Simulation summary

rev-vdW-DF2 run on α-cristobalite SiO2(101) with a single-silanol density of 4.9 nm⁻², band of the bend of OH bonded to Hf (mixed with the torsion of OH bonded to Hf; one mode per cell) at the reacting site after the step O-HfBr3* + H2O → O-HfBr2(OH)* + HBr (earlier: HfBr4 binds at O-H and loses Br as HBr), cell area 1.6 nm² (remark: such values missed their lab check in r2SCAN+rVV10; the product may have lower forms; less sure, as it couples to atoms that were held) finished: harmonic vibrational frequency = 564 cm^-1